Calculated properties

| Formula | Symmetry | Method | Remark | Formation energy [eV/atom] |
|---|---|---|---|---|
| trigonal Pb2Mg2SSe3 | P3m1 | DFT-r2SCAN | - | -0.94 |
| monoclinic GaAlCa2Sb2O10 | C2 | DFT-r2SCAN | - | -2.46 |
| rhombohedral CdBaO2 | R-3m | DFT-PBEsol | - | -1.75 |
| rhombohedral SnCdK2Br6 | R3 | PBEsol+D3(BJ) | doubtful: it includes the strain energy of another functional's geometry | -1.42 |
| monoclinic K2SiGeH6 | Pm | MACE-MPA-0+D3(BJ) (machine-learned potential) | - | -0.22 |
| tetragonal Mo3Ti5 | P4/mmm | DFT-HSE06 | doubtful: it includes the strain energy of another functional's geometry | 0.00 |
| trigonal Sn2TeS6 | P-31m | MS0 | doubtful: it includes the strain energy of another functional's geometry | -0.24 |
| hexagonal AlAgB4 | P6/mmm | TM | - | 0.11 |